r2SCAN meta-GGA gives GaTa3C [Cmcm] a bulk modulus K of 234 GPa.